Computed values

1. α-quartz SiO$_2$(10$\bar{1}$0) surface with 7.6 vicinal silanols/nm², band of the symmetric Si-C stretch of CH3 bonded to Si (mixed with the symmetric Si-O stretch of O bonded to two Si; one mode per cell) at the reacting site after the step O-H* + SiMe3(NMe2) → O-SiMe3* + HNMe2, 1.3 nm² surface cell: rev-vdW-DF2 (remark: such values missed their lab check in r2SCAN+rVV10; the product may have lower forms; less sure, as it couples to atoms that were held) harmonic wavenumber 575 cm-1
2. adsorbate-free Mo(110), band of the rock of CH3 bonded to C (mixed with the C-C stretch of CH3 bonded to C; the lower in wavenumber of 2 such; one mode per cell) at the reacting site after the step EtSH → SEt* + H* (EtSH dissociates at a bond to H), 1.1 nm² surface cell: r2SCAN+rVV10 (remark: not checked against measurements; the product may have lower forms) infrared intensity (per cell, field normal to the surface) 5.4 km/mol
3. β-gallia (C2/m), Li substitutional on Ga adjacent to the O vacancy (LiGa–VO), charge +1, spin 1/2, on the Ga site with 4 O at a mean 1.84 Å and the O site with 3 Ga at a mean 1.91 Å, about C1 symmetry, nucleus: O with 3 Ga at 1.86 to 1.90 Å, 2.9 Å from the atom with the most spin: r2SCAN on HSE06 geometries quadrupole coupling eQVzz/h of ¹⁷O 5.83 MHz, net spin on the atom (in its Voronoi cell) 0.036 electrons
4. titanium disilicide (TiSi$_2$) (Fddd), free-standing 0.62 nm thick (010) film, a the smallest lattice constant and c the largest, thickness 9 atomic layers, Si outermost on each face with the cut 0.72 Å above the next Ti layer, ordered one-sided adsorption of 4.9 O atoms per square nanometer on top, conduction parallel to [10$\bar{1}$] at 300 K: PBEsol on rescaled r2SCAN geometries (remark: not checked against measurements; very sensitive to the Fermi level) ballistic conductance per width 1.72 G₀/nm, ballistic conductance per cross-sectional area 0.217 ×10¹⁵ S/m², ratio to the bulk's ballistic conductance per area 0.371, ratio to the bulk's conductivity (at the same constant relaxation time) 0.111, ratio to the clean film's ballistic conductance (along the same crystal direction) 0.474
5. amorphous indium-zinc oxide (5:1 In:Zn), O atom (bonded to 2 In and 2 Zn; to 1 In and 2 Zn without the defect; 2.77 Å from the defect) at interstitial H (charge -1; as H on metal; nearest metals In at 1.9 Å, In at 2.0 Å, Zn at 2.7 Å, In at 2.9 Å and In at 3.5 Å): HSE06 on r2SCAN geometries (remark: such values missed their lab check; a learned potential made the glass; usually not the lowest form at this charge; includes a lasting rearrangement of the glass) quadrupole coupling C_Q of ¹⁷O -1.60 MHz
6. NiSi (Pnma), randomly placed Ti atoms on Ni sites, 6.2 per 100 lattice sites, or 12% of the Ni sites, atoms at rest, averaged over directions: LDA + Kubo-Greenwood on PBEsol geometries (remark: a cell changed shape, which a film might not allow) residual resistivity 169 μΩ cm, residual resistivity per defect concentration 27 μΩ cm per % of sites
7. bare wurtzite ZnO(10$\bar{1}$0), band of the Zn-O stretch of O bonded to Hf and three Zn (mixed with the motion of the slab's own bonds; one mode per cell) at the reacting site after the step HfCl4 → HfCl3* + Cl*, 1.3 nm² surface cell: PBEsol (remark: not checked against measurements; the product may have lower forms; less sure, as it couples to atoms that were held) infrared intensity (per cell, field normal to the surface) 0.0 km/mol
8. Ir(Me-amd)(CO)2 adsorbed on Ir(111) precovered with 23.0 B per nm², 1.61 nm² cell, Me-amd: N,N'-dimethylacetamidinate: rev-vdW-DF2 (remark: the layer has a lower arrangement that the search missed; the search may have missed a lower arrangement of the layer) longest C-O bond length within the adsorbate 1.16 Å
9. gaseous BH2(AsH3), name: (arsine)dihydridoboron: r2SCAN-D4//ωB97X-D3(BJ) (remark: not checked against measurements; the neutral has a lower form; this method's vertical and adiabatic electronic energies are in an impossible order, so at least one is poor) adiabatic electron affinity (the anion is rearranged) 3.29 eV
10. diamond cubic elemental silicon, substitutional Pt impurity adjacent to a substitutional Sn impurity (PtSi–SnSi), charge -1, spin 1/2, about C1 symmetry, nucleus: Sn with 3 Si at 2.55 to 2.56 Å and 1 Pt at 2.56 Å, part of the defect, 2.56 Å from the atom with the most spin: PBEsol on HSE06 geometries (remark: not a gapped ground state in this method; sensitive to the k-mesh; the isotropic part lacks core polarization) isotropic ¹¹⁹Sn hyperfine coupling a 25.8 MHz, axial ¹¹⁹Sn hyperfine coupling b (A∥ = a + 2b) 0.29 MHz
11. amorphous indium gallium zinc oxide with an atomic ratio of In:Ga:Zn = 1:2:1, O atom (bonded to 1 Ga and 2 Zn; 2.95 Å from the defect) at interstitial H (charge -1; as a hydroxyl; nearest metals Zn at 2.3 Å, Zn at 2.4 Å, Zn at 2.6 Å, Ga at 2.8 Å and Ga at 3.5 Å): LAK on r2SCAN geometries (remark: such values missed their lab check; a learned potential made the glass; metals trap two of the electrons, and in HSE06 such forms are almost never as stable as charge +1; includes a lasting rearrangement of the glass; the sign means little, as η is near 1) quadrupole coupling C_Q of ¹⁷O 3.53 MHz
12. gaseous TaCl4(hfac), name: tetrachloro(hexafluoroacetylacetonato)tantalum: G0W0@ωB97X-D3(BJ)//ωB97X-D3(BJ) (remark: not checked against measurements) binding energy of occupied level 7 (counted from the highest, with levels of like energy grouped) 12.9 eV, binding energy of occupied level 8 (counted from the highest, with levels of like energy grouped) 13.2 eV, binding energy of occupied level 9 (counted from the highest, with levels of like energy grouped) 13.4 eV, binding energy of occupied level 10 (counted from the highest, with levels of like energy grouped) 13.7 eV, binding energy of occupied level 11 (counted from the highest, with levels of like energy grouped) 14.0 eV, binding energy of occupied level 12 (counted from the highest, with levels of like energy grouped) 14.1 eV
13. tetragonal strontium titanium oxide, Co substitutional on Ti (CoTi), net magnetization 1 μB (q = 0), 2 μB (q = -1), metastable geometry for q = -1: HSE06 (remark: the spin is unsure; a lower electronic state was found; depends on the cell's size; may include a distortion of the host itself; such energies were too low in their lab check) vertical emission energy if radiative (electron capture at charge 0) 1.07 eV, vertical photoionization energy (electron release from charge -1) 3.30 eV, vertical emission energy if radiative (hole capture at charge -1) 0.06 eV, vertical photoionization energy (hole release from charge 0) 2.29 eV
14. H/Ge(100)-(2×1) (1 ML, one H per dimer atom), C atom (in C2H6In; bonded to 3 H and In; one of 2 alike) of reacted InMe3 (split into C2H6In (on Ge) and CH3 (on Ge)), at a coverage of 0.78/nm²: r2SCAN ΔSCF on r2SCAN+rVV10 geometries (remark: its lab check passed, but had no case like this; other products may be lower) core-level C 1s binding energy (from the vacuum level of the adsorbate-free surface, calibrated to one measured line) 288.43 eV
15. ordered Ga$_{0.5}$Al$_{0.5}$Sb (P$\bar{4}$m2), Na substitutional on Ga (NaGa), alloy with an ordered atomic arrangement: DD-RSH-CAM distance from the Na atom to its nearest neighbour, Sb (charge 0) 2.87 Å, displacement of the Na atom from the lattice site (charge 0) 0.48 Å, distance from the Na atom to its nearest neighbour, Sb (charge -1) 2.85 Å, displacement of the Na atom from the lattice site (charge -1) 0.45 Å, distance from the Na atom to its nearest neighbour, Sb (charge -2) 2.80 Å, displacement of the Na atom from the lattice site (charge -2) 0.05 Å
16. Mo2C (Pbcn), Cl trapped at a vacancy of C: RPBE on rescaled r2SCAN geometries (remark: not checked against measurements; the lowest interstitial has a host atom off its site, which may take a high barrier to reach; in the undisturbed crystal it would dissolve less, bind to vacancies more strongly and perhaps move faster) log10 of the vacancies per host atom needed to trap half of the Cl (100 °C) -20.3, log10 of the vacancies per host atom needed to trap half of the Cl (400 °C) -11.3, log10 of the vacancies per host atom needed to trap half of the Cl (800 °C) -7.2
17. reaction Rh(cod)(Cp)* → Rh(cyclo[CH2CH2CHCHCH2CHCHCH])(Cp)* + H* on Rh(211) precovered with 1.1 (Cp) per nm², 1.78 nm² cell, cod: 1,5-cyclooctadiene: harmonic transition-state theory on rev-vdW-DF2 (remark: this method missed its lab check on clean surfaces' barriers; may be too fast, as any rise to the separated fragments isn't counted) log10 of the reaction probability per collision from the gas (300 °C, if the layer doesn't block it) 0.0
18. monoclinic ZrO2 (P21/c), Bi on Zr's site, net spin 1 μB at charge 0 and 0 μB at charge -1: r2SCAN (remark: one charge is never the lowest (negative U); the host also self-traps holes; such energies were too low in their lab check) vertical emission energy if radiative (hole capture at charge -1) 0.52 eV, vertical photoionization energy (hole release from charge 0) 2.09 eV
19. P42/nmc-phase HfO$_2$ whose cation sites are 6.25% Ca and whose O sites are 3.12% vacant, the vacancies compensating the dopant, epitaxially strained to the (111) plane of the polar phase at +2% biaxial strain, in its own lowest-energy orientation, single Hf$_{30}$Ca$_2$O$_{62}$ SQS: PBEsol (remark: the same calculation in r2SCAN+rVV10 missed its lab check; the tetragonal cell is distorted, and is tetragonal only on average) energy relative to the polar Pca21 film -17.2 meV per formula unit
20. bare Ru(0001), band of the rock of CH3 bonded to N (2 modes per cell) at the reacting site after the step NMe2* → NMe* + CH3* (earlier: NMe2 is adsorbed alone), 1.0 nm² cell: PBEsol (remark: such values missed their lab check in r2SCAN+rVV10; the product may have lower forms) harmonic wavenumber (intensity-weighted mean) 1046 cm-1
21. hydroxylated ($\bar{1}$11) surface of monoclinic HfO$_2$ with 2.3 terminal and 2.3 bridging OH groups per nm², O atom (in C3NiO3; bonded to C; one of 3 alike) of the adsorbed product of the step Ni(CO)4 → Ni(CO)3* + CO, at a coverage of 0.76/nm²: HSE06 ΔSCF on r2SCAN+rVV10 geometries (remark: its lab check passed, but had no case like this; the product may have lower forms; less sure, as electrons probably drifted into a level that the hole pulls down) core-level O 1s binding energy (from the vacuum level of the adsorbate-free surface, calibrated to one measured line) 538.78 eV, core-level O 1s binding-energy shift (relative to the substrate's own line) 3.58 eV
22. Si-site C at the commensurate MoSi$_2$(110)/TaN(0001) heterointerface, with tetragonal MoSi$_2$ and N-terminated TaN of WC type, lowest-energy site, one solute atom per 0.71 nm², 4:9 surface unit cell match, twist angle 0.1°, TaN strain 2.8% and 2.5%: r2SCAN (remark: an idealized interface, with no sites tried inside the TaN) shortest C-N distance from the solute 1.25 Å, Bader charge of the C solute 0.43 e, Voronoi volume of the C solute 14.6 Å³
23. transition state of the gas-phase abstraction Rh(EtCp)(cod) + H → Rh(cyclo[C(CH2CH2)CHCHCHCH])(cod) + H2, doublet path; cod: 1,5-cyclooctadiene: ωB97X-D3(BJ) C-H distance (breaking bond) 1.39 Å, C-H Mayer bond order (breaking bond) 0.44, H-H distance (forming bond) 0.93 Å, H-H Mayer bond order (forming bond) 0.55
24. pre-reaction complex for the gas-phase abstraction reaction Zn(CH$_3$)$_2$ + NH$_2$ → Zn(CH$_2$)(CH$_3$) + NH$_3$, spin doublet: PW6B95-D3(BJ)//ωB97X-D3(BJ) (remark: not checked against measurements) enthalpy at 298 K relative to the separated reactants -54.5 kJ/mol
25. Hf$_{0.25}$Zr$_{0.75}$O$_2$ in the polar orthorhombic phase (space group Pca2_1, No. 29) with uncompensated V_O on 3.12% of O sites, σ = 0, Zr$_{24}$Hf$_8$O$_{62}$ SQS (one configuration), homogeneous P reversal through Pbcm, O anions traversing the metal planes: PBEsol (remark: not checked against measurements; a harder search found a lower structure) switching barrier 122.9 meV per formula unit, energy of the reversed state relative to the start, with the dopants left in place 3.3 meV per formula unit
26. a single Ag adatom on Cu(110): r2SCAN+rVV10 distance to the nearest Cu atom (at the easiest hop's saddle) 2.45 Å, height above the clean surface's outermost atom (at the easiest hop's saddle) 1.39 Å, Bader charge (at the easiest hop's saddle) -0.02 e, magnitude of its Hirshfeld spin moment (at the easiest hop's saddle) 0.00 μB
27. Zn$_2$SnO$_4$ (P$_{4122}$) with Sb at 1.5×10²¹ cm⁻³ on 6.25% of Zn sites, neutral dopant in a periodic supercell, site coordinated by 4 O, undoped r2SCAN lattice parameters, site symmetry 2, without SOC: HSE06 on r2SCAN geometries (remark: not checked against measurements) dopant scattering potential for electrons (rms matrix element times cell volume, between states 0.81 Å⁻¹ apart and 1.69 eV from the band edge) 160 eV Å³
28. gaseous RhCp(PH3), name: (cyclopentadienyl)(phosphine)rhodium: binary-encounter-Bethe (BEB) theory on G0W0 levels//ωB97X-D3(BJ) (remark: not checked against measurements; a ground state's spin is unsure) electron-impact ionization rate coefficient (Maxwellian electrons, kT = 2 eV) 2.2e-15 m³/s, electron-impact ionization rate coefficient (Maxwellian electrons, kT = 3 eV) 1.1e-14 m³/s, electron-impact ionization rate coefficient (Maxwellian electrons, kT = 5 eV) 5.2e-14 m³/s, electron-impact ionization rate coefficient (Maxwellian electrons, kT = 10 eV) 2.2e-13 m³/s
29. amorphous InGaZnO$_4$ surface carrying 6.9 × 10¹⁴ OH/cm², band of the bend of OH bonded to Ga and In (the lower in wavenumber of 2 such; one mode per cell) at the reacting site after the step O-SiH2(NHtBu)* + H2O → O-SiH2(OH)* + tBuNH2 (earlier: SiH2(NHtBu)2 binds at O-H and loses NHtBu as tBuNH2), 1.2 nm² surface cell: PBEsol (remark: not checked against measurements; one small patch, and a learned potential made the glass; the product may have lower forms; rough, from few k-points) infrared intensity (per cell, summed over both in-plane directions) 53 km/mol
30. Si vacancy with added H near the interface of pseudomorphic Si0.75Ge0.25 on Si(001), 3.4 Å deep in Si, measured from interface 1: r2SCAN (remark: one site in one model; not checked against measurements) passivation reaction energy (negative if exothermic) exchanging atoms with H2 molecules (Fermi level at mid-gap of Si0.75Ge0.25) -0.75 eV
31. adsorbate-free Ta(110), band of the bend of CH bonded to two C and two Ta (mixed with the skeletal bend at CH bonded to two C and two Ta; the 9th highest in wavenumber of 9 such; one mode per cell) at the reacting site after the step RuCp2 → Ru(C5H5)* + C5H5*, 1.2 nm² surface cell: r2SCAN+rVV10 (remark: not checked against measurements; the product may have lower forms) infrared intensity (per cell, field normal to the surface) 0.8 km/mol
32. tungsten monocarbide (WC) (P$\bar{6}$m2), vacancy-mediated migration of Bi, C-site substitutional–vacancy pair, vacancy also on the C site: RPBE on r2SCAN geometries (remark: not checked against measurements) solute-vacancy binding energy (positive if they attract) 0.35 eV